Simulation summary

r²SCAN+D3(BJ) gives HfZrTiSe6 [Cm] (on the lattice of HfZrTiS6) an electronic density of states near the Fermi level (within about 0.2 eV) of 0.128 states/eV per atom.